Calculated properties

We ran rMGGAC on BaZnGe (P63/mmc) (+1.6% biaxial strain in the (0001) plane) and found that its mean density of states in a window of roughly ±0.2 eV centred on EF is 0.126 states/eV per atom.
When Au2SrSi2 (I4/mmm) is calculated with PET-OMat-S (machine-learned potential), the E_f is -0.50 eV per atom.